First-principles data

[PBEsol+D3(BJ)] Ca2AsH [Cmcm], neutral calcium vacancy defect (8-fold site), 32-site supercell, all Δμ = 0 relative to the elemental phases (remark: doubtful: it includes the strain energy of another functional's geometry): formation energy E_f = 4.63 eV
[PBEsol] UPd2S4 [C2/c], neutral sulfur antisite on the palladium site, 28-site supercell, all Δμ = 0 relative to the elemental phases: formation energy E_f = 1.26 eV